DFT results

compound & space group & system & method & shear stress [GPa] \\
\hline
cubic Ir2 Pb3 Sn1 & No. 224 & +4.5% shear strain between [001] and [110] & LDA & 0.736 \\
monoclinic F6 In1 Sb1 & No. 12 & +2.25% shear strain between [100] and [010] & r2SCAN & 0.139 \\
tetragonal Ga1 Ni1 Pt2 & No. 123 & +4.5% shear strain between [001] and [100] & HSE06 & 4.175 \\